{"formula": "MgMnS2", "sg": "R3m", "xc": "r2SCAN shifted to the HSE06 gap", "refractive index extrapolated to infinite wavelength": 2.08, "electronic dielectric constant": 4.34, "n at 589 nm": 2.16, "static electronic birefringence": 0.050, "optical birefringence at 589 nm": 0.068, "Vd": 20}
{"formula": "C13H11CdCl2NO5", "sg": "#4", "xc": "r2SCAN+rVV10 shifted to the HSE06 gap", "refractive index extrapolated to infinite wavelength": 1.79, "electronic dielectric constant": 3.22, "n at 589 nm": 1.84, "static electronic birefringence": 0.197, "optical birefringence at 589 nm": 0.236, "Vd": 21}
{"formula": "CoSBr", "sg": "#59", "xc": "r2SCAN+rVV10 shifted to the HSE06 gap", "refractive index extrapolated to infinite wavelength": 3.56, "electronic dielectric constant": 12.7, "static electronic birefringence": 1.976, "optical birefringence at 589 nm": 0.490, "E_onset (direct absorption, α = 1/μm) [eV]": 1.31, "theoretical blueshift of the absorption onset from the bandgap [eV]": 0.17}
{"formula": "Ca6Ge2O", "sg": "Fm-3m", "xc": "r2SCAN shifted to the HSE06 gap", "refractive index extrapolated to infinite wavelength": 3.73, "electronic dielectric constant": 13.9, "n at 589 nm": 3.54, "E_onset (direct absorption, α = 1/μm) [eV]": 0.83, "theoretical blueshift of the absorption onset from the bandgap [eV]": 0.05, "E_onset (direct absorption, α = 10/μm) [eV]": 1.28}
{"formula": "TlCuHfSeS2", "sg": "#63", "xc": "r2SCAN shifted to the HSE06 gap", "refractive index extrapolated to infinite wavelength": 2.91, "electronic dielectric constant": 8.46, "n at 589 nm": 3.31, "static electronic birefringence": 0.243, "optical birefringence at 589 nm": 0.417, "E_onset (direct absorption, α = 1/μm) [eV]": 1.57}
{"formula": "FrNaCl2", "sg": "P4/nmm", "xc": "r2SCAN+rVV10 shifted to the HSE06 gap", "refractive index extrapolated to infinite wavelength": 1.61, "electronic dielectric constant": 2.60, "n at 589 nm": 1.63, "static electronic birefringence": 0.006, "optical birefringence at 589 nm": 0.006, "Vd": 48}
{"formula": "CsTlV2Br8", "sg": "R-3", "xc": "r2SCAN+U+rVV10 shifted to the HSE06 gap", "refractive index extrapolated to infinite wavelength": 1.88, "electronic dielectric constant": 3.52, "n at 589 nm": 1.95, "static electronic birefringence": 0.008, "optical birefringence at 589 nm": 0.012, "Vd": 12}
{"formula": "C7H9CuIN", "sg": "#15", "xc": "r2SCAN+rVV10 shifted to the HSE06 gap", "refractive index extrapolated to infinite wavelength": 1.86, "electronic dielectric constant": 3.46, "n at 589 nm": 1.92, "static electronic birefringence": 0.213, "optical birefringence at 589 nm": 0.241, "E_onset (direct absorption, α = 1/μm) [eV]": 3.14}